First-principles data

formula, system, method, remark, result
hydrogenated amorphous silicon-carbon alloy (a-SiC:H) with 42 at.% H (model composition Si40C44H60), "reaction Si-C + H2S → Si-SH + H-C of one molecule with one Si-C bond, at one 1.86 Å bond picked as typical, with the attacked Si bonded to 1 H and 3 C, and the leaving C to 4 Si at angles of 95°, 104° and 109° to the bond, with the molecule beside it, before it reacts", r²SCAN+rVV10, the glass is a bond-switching model, distance from the attacked Si to the leaving C 1.86 Å; distance from the attacked Si to the molecule's S 4.35 Å; distance from the molecule's S to the transferred H 1.35 Å; distance from the leaving C to the transferred H 3.81 Å
amorphous organosilicate dielectric (SiCOH) with a CH2 bridge fraction of 0.25 (model composition Si32C16O48H32), "reaction Si-C + HBr → Si-Br + H-C of one molecule with one Si-C bond, molecule alongside but not yet reacted, at one 1.87 Å bond between the attacked Si (bonded to 2 O, 2 C) and the leaving C (bonded to 2 H, 2 Si, at 108°, 108° and 120° to the bond), selected for its low transition state", r²SCAN+rVV10, the glass is a bond-switching model, distance from the attacked Si to the leaving C 1.88 Å; distance from the attacked Si to the molecule's Br 4.09 Å; distance from the molecule's Br to the transferred H 1.53 Å; distance from the leaving C to the transferred H 4.57 Å
organosilicate glass (SiCOH) with one methyl group to three Si (modelled as Si30C10O55H30), "reaction Si-CH3 + HBr → Si-Br + CH4 of one molecule with one Si-CH3 bond, at one 1.83 Å bond picked as typical, with the attacked Si bonded to 3 O and 1 C, and the leaving C to 3 H and 1 Si at angles of 110°, 111° and 111° to the bond, with the molecule beside it, before it reacts", r²SCAN+rVV10, the glass is a bond-switching model, distance from the attacked Si to the leaving C 1.83 Å; distance from the attacked Si to the molecule's Br 4.09 Å; distance from the molecule's Br to the transferred H 1.46 Å; distance from the leaving C to the transferred H 3.00 Å